According to HSE06 hybrid DFT, the point defect S$_{\mathrm{P}}$ (site 1 of 2) in Ir$_{2}$LaO$_{2}$P$_{2}$Y (P4mm) (1 in 8) has a density of states within about 0.4 eV of the Fermi level of 0.134 states/eV per atom.